DFT results

InSbPAs (space group Pmm2, #25), +1.5% biaxial strain in the (010) plane by GGA-PBE => DOS within ~0.2 eV of E$_{F}$ 0.258 states/eV per atom, E(ε) − E(0) 2.007 meV/atom, ⟨σ$_{∥}$⟩ (tension positive) 0.703 GPa
NbRhCoAg (space group Pmmm), +3% biaxial strain in the (001) plane, other dimensions held by r²SCAN => DOS within ~0.2 eV of E$_{F}$ 0.278 states/eV per atom, ⟨v$_{F}$⟩ 3.715 10⁵ m/s, E(ε) − E(0) 36.10 meV/atom, ⟨σ$_{∥}$⟩ (tension positive) 12.75 GPa